Calculated properties

Formula & System & Functional & Remark & Equilibrium charge state with E_F = E_VBM of Si0.5Ge0.5 [e] & Stable defect charge state at E_F = E_C of Si0.5Ge0.5 [e] \\
\hline
Ge vacancy with added 2 H near the interface of pseudomorphic Si0.5Ge0.5 on Si(001) & z = 3.5 Å into Si0.5Ge0.5, with z = 0 at interface 1 & HSE06 hybrid DFT & one site in one model; shallow levels aren't counted & 0.00 & -1 \\
V_Si defect in the near-interface region of SiO2-on-Si0.5Ge0.5(001) with Si0.5Ge0.5 pseudomorphically strained to Si & Si0.5Ge0.5 side of interface 1, d = 4.9 Å, NN = 2 Ge + 2 Si & HISS & one site in one model; shallow levels aren't counted; a nearby site is lower; a lower state of another sort isn't counted; a broken-symmetry spin state & 0.00 & -2 \\